DFT results

Within r2SCAN, Si: the Si(001) surface with 1 F added and 3 Si removed, structure cd9e57 is found to have an energy relative to the starting structure of -0.93 eV.